Formula & Symmetry & Case & Functional & Volume [Å³/atom] \\
\hline
ordered In0.5Ga0.5Se0.25Te0.75 & Fmm2, No. 42 & biaxially strained by -2.25% in the (001) plane & DFT-LDA & 26 \\